When Na2HgTe2 (I4/mmm) is calculated with r²SCAN, the ΔE_f is -0.71 eV per atom.
When Ca₆ZrS₈ (Fm-3m) is calculated with optB88-vdW, the ΔE_f is -2.30 eV per atom.
When SrAgPdGe2 (I-4m2) is calculated with PBEsol, the ΔE_f is -0.54 eV per atom.
We ran vdW-DF-cx on TiHfB₂ (Amm2) and found that its ΔE_f is -0.81 eV per atom.
When SrAgP (P-6m2) is calculated with PBEsol, the ΔE_f is -0.76 eV per atom.
We ran HSE06 on ScZrInGa (P4mm) (remark: doubtful: it includes the strain energy of another functional's geometry) and found that its ΔE_f is -0.54 eV per atom.
We ran rev-vdW-DF2 on NbAu (P4/nmm) and found that its ΔE_f is -0.14 eV per atom.
When ScMg₂ (Cmcm) is calculated with r2SCAN+D3(BJ), the ΔE_f is -0.01 eV per atom.
We ran optB88-vdW on BaPtZn₂Ge (I4mm) and found that its ΔE_f is -0.59 eV per atom.
We ran r²SCAN on AlGeO₃ (P-31m) and found that its ΔE_f is -2.46 eV per atom.
We ran rev-vdW-DF2 on SiP (P-3m1) and found that its ΔE_f is -0.14 eV per atom. In experiments on SiP (Cmc21), the formation enthalpy is -61.9 kJ/mol, or -0.321 eV/atom (298 K).
When Sr₆SeTe₅ (C2/m) is calculated with PBEsol, the ΔE_f is -1.79 eV per atom.
When Ti₂SnGeO₈ (Cmmm) is calculated with LDA (remark: doubtful: it includes the strain energy of another functional's geometry), the ΔE_f is -2.70 eV per atom.
We ran HSE06 on ZnAlBiTe (R3m) and found that its ΔE_f is -0.31 eV per atom.
We ran r²SCAN on Ag₂HgGeSe₂Te₂ (Fmm2) and found that its ΔE_f is -0.18 eV per atom.
We ran rVV10 on Cu₂HgSnSe₃Te (Cm) (remark: doubtful: it includes the strain energy of another functional's geometry) and found that its ΔE_f is -0.18 eV per atom.
When Zr3Ag2PdAl3 (P-62m) is calculated with r²SCAN, the ΔE_f is -0.48 eV per atom.
We ran PET-OMat-S+D3(BJ) (machine-learned potential) on P₂S₃ (P-1) and found that its ΔE_f is -0.23 eV per atom. In the lab, P2S3 (phase not stated) shows a formation enthalpy of -19.2 kcal/mol (relative to white phosphorus).
When BaCu₂P₂ (I4/mmm) is calculated with MS1, the ΔE_f is -0.52 eV per atom.
When AcLu₃O₄Se₂ (Cm) is calculated with r2SCAN+D3(BJ) (remark: doubtful: it includes the strain energy of another functional's geometry), the ΔE_f is -3.33 eV per atom.
We ran r²SCAN on RhCuAl₂ (P6₃mc) and found that its ΔE_f is -0.59 eV per atom.
When Ge6S2Se3Te (C2/m) is calculated with PET-OMat-S (machine-learned potential), the ΔE_f is -0.17 eV per atom.
When BaGaAlSe₄ (P4/nbm) is calculated with MS0, the ΔE_f is -1.32 eV per atom.
We ran LDA on AuGaTe₂ (P1) and found that its ΔE_f is -0.10 eV per atom.
We ran rVV10 on CuC₂P₃ (Cmcm) and found that its ΔE_f is 0.71 eV per atom.
We ran PBEsol on Co4SnSi7 (P-43m) and found that its ΔE_f is -0.45 eV per atom.
When Ti₃NbNi₂ (Fmm2) is calculated with r²SCAN, the ΔE_f is -0.27 eV per atom.
We ran MS-PBEl on YAgSi (P6₃mc) and found that its ΔE_f is -0.58 eV per atom.
When Cu₂CdTiS₂Se₂ (Fmm2) is calculated with PBEsol, the ΔE_f is -0.63 eV per atom.
When BaWN₃ (C2/m) is calculated with PET-OMAD-S (machine-learned potential), the ΔE_f is -0.74 eV per atom.
When BaScB2O6 (R-3) is calculated with SevenNet-0 (machine-learned potential), the ΔE_f is -2.77 eV per atom.
We ran LDA on Ru₄NiRh₃P₄ (P-43m) (remark: doubtful: it includes the strain energy of another functional's geometry) and found that its ΔE_f is -0.54 eV per atom.